r2SCAN predicts that a neutral Sb-on-Sc antisite defect (5-fold site) in tetragonal ZrSc₃Sb₂ (space group P4̄m2) (24-atom supercell, elemental reference states) has a formation energy of 2.6 eV.